Calculated properties

Q: What does HSE06 give for ordered Hf0.5Zr0.5Ta0.5Nb0.5Ge [C2/c]?
A: The density of states within about 0.4 eV of the Fermi level is 0.379 states/eV per atom and the energy of mixing from Zr2TaNbGe2 and Hf2TaNbGe2 in the Immm structure is 0.222 meV/atom.

Task: estimate the PBEsol result for the lanthanum manganese ruthenium phosphide LaMnRuP2 [I-4m2].
Answer: density of states within about 0.4 eV of the Fermi level 0.649 states/eV per atom

Task: estimate the LAK result for the Y-Ni-Al compound YNi3Al4 [Im-3m].
Answer: density of states within about 0.4 eV of the Fermi level 0.853 states/eV per atom

Q: What does PBEsol give for the Ta-Co-Cu compound TaCo2Cu [Immm]?
A: The density of states within about 0.4 eV of the Fermi level is 0.537 states/eV per atom and the highest zone-centre vibration of the computed cell is 270.1 cm⁻¹.

Q: What does r2SCAN give for Co2NiMgC [P4/mmm] (remark: doubtful: the cells may be in different spin or electronic states, so their differences needn't come from the stated change)?
A: The density of states within about 0.4 eV of the Fermi level is 0.719 states/eV per atom and the energy of mixing from Co3MgC and Ni3MgC in the Pm-3m structure is 11.54 meV/atom.

Q: What does optB86b-vdW give for the Sr-Pd-Pt-Sn compound Sr2PdPtSn6 [Amm2]?
A: The density of states within about 0.4 eV of the Fermi level is 0.356 states/eV per atom.

Q: What does PBEsol+SOC give for CsCl-type CoGa?
A: The density of states within about 0.4 eV of the Fermi level is 0.616 states/eV per atom.

Task: estimate the r2SCAN result for the scandium cobalt aluminum germanide Sc3CoAl3Ge2 [P-62m].
Answer: density of states within about 0.4 eV of the Fermi level 0.336 states/eV per atom

Task: estimate the vdW-DF-cx result for the manganese zinc gallium germanide Mn2ZnGaGe2 [Cmcm].
Answer: density of states within about 0.4 eV of the Fermi level 0.415 states/eV per atom, spin polarisation near the Fermi level -20.46 % and largest spin moment on one atom 2.059 μB

Task: estimate the PBEsol result for Lu3Bi2SbO6 [C2/m] (remark: doubtful).
Answer: density of states within about 0.4 eV of the Fermi level 0.186 states/eV per atom

Q: What does GFN1-xTB (tight binding) give for the magnesium titanium oxide MgTi2O4 [Fd-3m] (+1% equibiaxial strain in (110))?
A: The density of states within about 0.4 eV of the Fermi level is 1.124 states/eV per atom, the energy relative to the unstrained cell is 1.234 meV/atom and the mean in-plane stress, positive in tension is 1.870 GPa.

Q: What does BEEF-vdW give for scandium monogermanide (ScGe) [P21/m]?
A: The density of states within about 0.4 eV of the Fermi level is 0.537 states/eV per atom.

Q: What does HSE06 give for the Zr-Ag-Au-In compound Zr8AgAuIn2 [C2/m] (+1% equibiaxial strain in (001))?
A: The density of states within about 0.4 eV of the Fermi level is 0.700 states/eV per atom and the mean in-plane stress, positive in tension is 1.195 GPa.

Q: What does LDA (VWN) give for ordered Sr2Zn0.5Cd0.5 [Cmmm]?
A: The density of states within about 0.4 eV of the Fermi level is 0.894 states/eV per atom.

Q: What does PBEsol give for BaSr3Pt4Ni4 [Pmm2]?
A: The density of states within about 0.4 eV of the Fermi level is 0.663 states/eV per atom, the shear modulus (Hill average) is 44.15 GPa, the Young's modulus (Hill average) is 116.8 GPa, the highest zone-centre vibration of the computed cell is 202.9 cm⁻¹, the energy of mixing from SrPtNi and BaPtNi in the Imma structure is 6.240 meV/atom and the Poisson's ratio (Hill average) is 0.323.

Task: estimate the HSE06 result for Nb3C2P [P63/mmc].
Answer: density of states within about 0.4 eV of the Fermi level 0.355 states/eV per atom